| Compound | Symmetry | Method | Interband part of Im ε(ω) at a photon energy of 0.5 eV | Interband part of Im ε(ω) at a photon energy of 0.75 eV | Interband part of Im ε(ω) at a photon energy of 1 eV | Interband part of Im ε(ω) at a photon energy of 1.25 eV | Interband part of Im ε(ω) at a photon energy of 1.5 eV | Interband part of Im ε(ω) at a photon energy of 2 eV |
|---|---|---|---|---|---|---|---|---|
| Fe2NiPd | I4/mmm, #139 | r2SCAN meta-GGA | 25 | 10 | 11 | 17 | 27 | 23 |